| Compound | Symmetry | System | Functional | Result |
|---|---|---|---|---|
| intermetallic Pt₂Ni₂CuRu₃ | Fmmm | biaxial ε∥ = -2%, (001) plane | DFT-PBEsol | calculated band gap 0.00 eV |
| gallium aluminum arsenide GaAlAs₂ | Pmn2₁ | - | DFT-HSE06 | calculated smallest direct gap 1.843 eV |